Simulation summary

| Crystal | Space group | System | Functional | Calculated band gap [eV] |
|---|---|---|---|---|
| PdNi4 | - | (110) film, about 9 Å thick ({100} on the underlying cubic axes), with Pt for the outermost Pd | r2SCAN | 0.00 |
| Sr2PtZn | P21/m | (010) surface, 6.6 Å film | HSE06 | 0.00 |